Computed values

formula & symmetry & system & functional & remark & result \\
\hline
c-boron nitride & - & [110] axis strained by -3%, remaining dimensions unchanged & SevenNet-0 (machine-learned potential) & - & energy difference ΔE with respect to the unstrained lattice 12.83 meV per atom; applied uniaxial stress (σ > 0 for tension) -23.71 GPa \\
lithium arsenide (Li$_3$As) & P6$_3$/mmc & [0001] axis strained by +3%, remaining dimensions unchanged & DFT (PBEsol) & - & energy difference ΔE with respect to the unstrained lattice 3.840 meV per atom; applied uniaxial stress (σ > 0 for tension) 2.466 GPa \\
GeSi$_3$ & P3m1 & biaxially strained by -3% in the (0001) plane & DFT (PBE) & - & energy difference ΔE with respect to the unstrained lattice 26.05 meV per atom; avg. in-plane stress (+ = tension) -6.833 GPa \\
6H-silicon carbide & P6$_3$mc & biaxially strained by +1.6% in the (11$\bar{2}$0) plane & GFN1-xTB (tight binding) & - & energy difference ΔE with respect to the unstrained lattice 8.009 meV per atom; avg. in-plane stress (+ = tension) 6.977 GPa \\
InGaN2 & R3m & +1.5% uniaxial strain along [0001] & MACE-MPA-0 (machine-learned potential) & - & energy difference ΔE with respect to the unstrained lattice 2.280 meV per atom; applied uniaxial stress (σ > 0 for tension) 3.597 GPa \\
indium monotelluride (InTe) & Fm$\bar{3}$m & biaxially strained by -2% in the (111) plane & CHGNet 0.3.0 (machine-learned potential) & - & energy difference ΔE with respect to the unstrained lattice 0.248 meV per atom; avg. in-plane stress (+ = tension) -0.133 GPa \\
Ti$_2$Ag & I4/mmm & biaxially strained by +3% in the (001) plane & PET-OMAD-S (machine-learned potential) & - & energy difference ΔE with respect to the unstrained lattice 4.801 meV per atom; avg. in-plane stress (+ = tension) 1.345 GPa \\
B4 zinc oxide & - & (0001) biaxial strain, ε$_∥$ = +3.6%, ε$_⊥$ = 0 & DFT (PBEsol) & doubtful & energy difference ΔE with respect to the unstrained lattice 25.95 meV per atom \\
Ga & Cmce & +1% uniaxial strain along [100] & PET-OMAD-S (machine-learned potential) & - & energy difference ΔE with respect to the unstrained lattice 0.277 meV per atom; applied uniaxial stress (σ > 0 for tension) 0.475 GPa \\
B$_2$NAs & P$\bar{4}$m2 & biaxially strained by -1% in the (001) plane & r2SCAN+rVV10 & - & energy difference ΔE with respect to the unstrained lattice 2.862 meV per atom; avg. in-plane stress (+ = tension) -4.759 GPa \\
PtS & P42/mmc & -4.5% biaxial strain in the (001) plane, other dimensions held & DFT (PBEsol) & - & energy difference ΔE with respect to the unstrained lattice 71.88 meV per atom; avg. in-plane stress (+ = tension) -15.32 GPa \\
cubic strontium fluoride & - & biaxially strained by -0.75% in the (110) plane & WC & - & energy difference ΔE with respect to the unstrained lattice 0.734 meV per atom; avg. in-plane stress (+ = tension) -0.946 GPa \\
rock-salt titanium nitride & - & [001] axis strained by +3.6%, remaining dimensions unchanged & MACE-MPA-0 (machine-learned potential) & - & energy difference ΔE with respect to the unstrained lattice 18.05 meV per atom; applied uniaxial stress (σ > 0 for tension) 15.65 GPa \\
KLiSe & P4/nmm & biaxially strained by +1.5% in the (110) plane & PET-MAD-S 1.6 (machine-learned potential) & - & energy difference ΔE with respect to the unstrained lattice 1.756 meV per atom; avg. in-plane stress (+ = tension) 0.760 GPa \\
Ge5Si & P3m1 & +0.75% biaxial strain in the (11-20) plane & Tersoff (force field) & - & energy difference ΔE with respect to the unstrained lattice 1.388 meV per atom; avg. in-plane stress (+ = tension) 1.321 GPa \\
antifluorite lithium selenide & - & biaxially strained by +1% in the (111) plane & PET-OMat-S (machine-learned potential) & - & energy difference ΔE with respect to the unstrained lattice 0.902 meV per atom; avg. in-plane stress (+ = tension) 0.754 GPa \\
zinc-blende aluminum phosphide & F$\bar{4}$3m & under uniaxial strain of +2% in the [111] direction & DFT (PBEsol) & - & energy difference ΔE with respect to the unstrained lattice 3.629 meV per atom; applied uniaxial stress (σ > 0 for tension) 2.884 GPa \\
cuprous oxide (Cu$_2$O) & Pn$\bar{3}$m & [001] axis strained by +1.5%, remaining dimensions unchanged & PET-OMat-S (machine-learned potential) & - & energy difference ΔE with respect to the unstrained lattice 0.847 meV per atom; applied uniaxial stress (σ > 0 for tension) 1.417 GPa \\
brucite MgH$_2$O$_2$ & - & [11$\bar{2}$0] axis strained by +1%, remaining dimensions unchanged & PET-OMat-S+D3(BJ) (machine-learned potential) & - & energy difference ΔE with respect to the unstrained lattice 0.379 meV per atom; applied uniaxial stress (σ > 0 for tension) 1.565 GPa \\
rock-salt CaO & Fm-3m & +3% uniaxial strain along [001] & PET-MAD-S 1.6+D3(BJ) (machine-learned potential) & - & energy difference ΔE with respect to the unstrained lattice 7.051 meV per atom; applied uniaxial stress (σ > 0 for tension) 5.238 GPa \\
tetragonal strontium carbide & - & under uniaxial strain of -2% in the [110] direction & DFT (PBEsol) & - & energy difference ΔE with respect to the unstrained lattice 2.642 meV per atom; applied uniaxial stress (σ > 0 for tension) -2.205 GPa \\
L11 PtCu & - & biaxially strained by +1% in the (0001) plane & PET-MAD-S 1.6 (machine-learned potential) & - & energy difference ΔE with respect to the unstrained lattice 2.851 meV per atom; avg. in-plane stress (+ = tension) 3.294 GPa \\
HfSiC$_2$ & R3m & under uniaxial strain of +2% in the [0001] direction & MACE-MPA-0 (machine-learned potential) & - & energy difference ΔE with respect to the unstrained lattice 3.361 meV per atom; applied uniaxial stress (σ > 0 for tension) 3.898 GPa \\
alpha-quartz SiO2 & P3121 & -2.4% biaxial strain in the (0001) plane & PET-OMAD-S (machine-learned potential) & - & energy difference ΔE with respect to the unstrained lattice 3.814 meV per atom; avg. in-plane stress (+ = tension) -2.033 GPa \\